Computed values

oxygen vacancy (V_O) in amorphous indium gallium zinc oxide with In:Ga:Zn = 3:1:1 (mean value over samples) was studied in HISS (remark: a learned potential made the glass; not checked against measurements), where its long-range migration barrier from the deepest site (charge +2) equals 1.53 eV.
Within DD-PBE0, oxygen vacancy in low-density amorphous InGaZnO4 (5.53 g/cm³) (N = 168 atoms, sample 2) (remark: a learned potential made the glass; not checked against measurements) is found to have a long-range migration barrier from the deepest site (charge +2) of 1.70 eV.
oxygen vacancy (V_O) in amorphous indium gallium zinc oxide with In:Ga:Zn = 2:1:1 (mean value over samples) was studied in r2SCAN (remark: a learned potential made the glass; not checked against measurements), where its long-range migration barrier from the deepest site (charge +2) equals 1.30 eV.
Within DD-PBE0, interstitial H in amorphous In-Ga-Zn oxide (In:Ga:Zn = 4:1:1) (174-atom sample no. 6) (remark: a learned potential made the glass; the activation energy is too high, to judge by measurements) is found to have a long-range migration barrier from the deepest site (charge +1) of 1.75 eV.
interstitial hydrogen in amorphous indium gallium zinc oxide (In:Ga:Zn = 5:1:6) (N = 162 atoms, sample 3) was studied in HSE06 (remark: a learned potential made the glass; the activation energy is too high, to judge by measurements), where its long-range migration barrier from the deepest site (charge +1) equals 1.29 eV.
oxygen vacancy in amorphous mixed In–Ga oxide, metal ratio In:Ga = 1:5 (N = 180 atoms, sample 7) was studied in HISS (remark: a learned potential made the glass; not checked against measurements), where its long-range migration barrier from the deepest site (charge +2) equals 1.27 eV.
H at an interstitial site in amorphous Ga-Zn oxide (Ga:Zn = 1:1 at. ratio) (N = 162 atoms, sample 1) was studied in HSE06 (remark: a learned potential made the glass; the activation energy is too high, to judge by measurements), where its long-range migration barrier from the deepest site (charge +1) equals 1.32 eV.
Within HSE06, H at an interstitial site in amorphous In-Zn oxide (In:Zn = 5:1 at. ratio) (N = 174 atoms, sample 3) (remark: a learned potential made the glass; the activation energy is too high, to judge by measurements; corrected for the glass's own relaxation) is found to have a long-range migration barrier from the deepest site (charge +1) of 1.18 eV.
interstitial H in amorphous Ga-Zn oxide (Ga:Zn = 1:5) (150-atom sample no. 1) was studied in HSE06 (relaxed in HSE06) (remark: a learned potential made the glass; the activation energy is too high, to judge by measurements), where its long-range migration barrier from the deepest site (charge +1) equals 1.44 eV.
Within HSE06 (relaxed in HSE06), interstitial hydrogen in amorphous indium gallium zinc oxide (In:Ga:Zn = 10:1:1) (N = 177 atoms, sample 6) (remark: a learned potential made the glass; the activation energy is too high, to judge by measurements) is found to have a long-range migration barrier from the deepest site (charge +1) of 1.41 eV.
Within DD-PBE0, oxygen vacancy (V_O) in amorphous indium gallium zinc oxide with In:Ga:Zn = 1:3:6 (N = 154 atoms, sample 1) (remark: a learned potential made the glass; not checked against measurements) is found to have a long-range migration barrier from the deepest site (charge +2) of 1.86 eV.
H at an interstitial site in amorphous In-Zn oxide (In:Zn = 2:1 at. ratio) (N = 168 atoms, sample 1) was studied in HSE06 (relaxed in HSE06) (remark: a learned potential made the glass; the activation energy is too high, to judge by measurements; the highest saddle's energy is only estimated), where its long-range migration barrier from the deepest site (charge +1) equals 1.29 eV.
Within HSE06 (relaxed in HSE06), oxygen vacancy in amorphous mixed In–Ga oxide, metal ratio In:Ga = 2:1 (N = 180 atoms, sample 5) (remark: a learned potential made the glass; not checked against measurements; corrected for the glass's own relaxation) is found to have a long-range migration barrier from the deepest site (charge +2) of 1.01 eV.
interstitial H in amorphous In-Ga-Zn oxide (In:Ga:Zn = 1:2:1) (171-atom sample no. 3) was studied in HSE06 (relaxed in HSE06) (remark: a learned potential made the glass; the activation energy is too high, to judge by measurements), where its long-range migration barrier from the deepest site (charge +1) equals 1.38 eV.
Within HSE06 (relaxed in HSE06), oxygen vacancy (V_O) in amorphous indium gallium zinc oxide with In:Ga:Zn = 2:3:1 (mean value over samples) (remark: a learned potential made the glass; not checked against measurements) is found to have a long-range migration barrier from the deepest site (charge +2) of 1.56 eV.
oxygen vacancy (V_O) in amorphous indium gallium zinc oxide with In:Ga:Zn = 1:3:2 (N = 168 atoms, sample 6) was studied in DD-PBE0 (remark: a learned potential made the glass; not checked against measurements), where its long-range migration barrier from the deepest site (charge +2) equals 1.73 eV.
Within HSE06, interstitial H in non-crystalline In2O3 (N = 180 atoms, sample 2) (remark: a learned potential made the glass; the activation energy is too high, to judge by measurements) is found to have a long-range migration barrier from the deepest site (charge +1) of 1.36 eV.
Within HISS, an O vacancy in amorphous In-Ga-Zn oxide (In:Ga:Zn = 1:1:2) (162-atom sample no. 7) (remark: a learned potential made the glass; not checked against measurements; corrected for the glass's own relaxation) is found to have a long-range migration barrier from the deepest site (charge +2) of 1.44 eV.
Within HSE06 (relaxed in HSE06), interstitial hydrogen in amorphous indium gallium zinc oxide (In:Ga:Zn = 3:2:1) (N = 174 atoms, sample 4) (remark: a learned potential made the glass; the activation energy is too high, to judge by measurements) is found to have a long-range migration barrier from the deepest site (charge +1) of 1.30 eV.
Within HSE06, interstitial H in amorphous In-Ga oxide (In:Ga = 1:1) (180-atom sample no. 2) (remark: a learned potential made the glass; the activation energy is too high, to judge by measurements; the highest saddle's energy is only estimated) is found to have a long-range migration barrier from the deepest site (charge +1) of 1.38 eV.
oxygen vacancy in amorphous mixed In–Ga oxide, metal ratio In:Ga = 3:1 (N = 180 atoms, sample 3) was studied in r2SCAN (remark: a learned potential made the glass; not checked against measurements), where its long-range migration barrier from the deepest site (charge +2) equals 1.30 eV.
Within HISS, H at an interstitial site in amorphous In-Zn oxide (In:Zn = 1:3 at. ratio) (N = 153 atoms, sample 5) (remark: a learned potential made the glass; the activation energy is too high, to judge by measurements) is found to have a long-range migration barrier from the deepest site (charge +1) of 1.46 eV.
interstitial H in amorphous In-Ga-Zn oxide (In:Ga:Zn = 2:1:3) (mean over samples) was studied in HSE06 (remark: a learned potential made the glass; the activation energy is too high, to judge by measurements), where its long-range migration barrier from the deepest site (charge +1) equals 1.37 eV.
oxygen vacancy in amorphous mixed In–Zn oxide, metal ratio In:Zn = 1:5 (N = 150 atoms, sample 3) was studied in HISS (remark: a learned potential made the glass; not checked against measurements; the highest saddle's energy is only estimated; corrected for the glass's own relaxation; a lower path may be missing), where its long-range migration barrier from the deepest site (charge +2) equals 1.48 eV.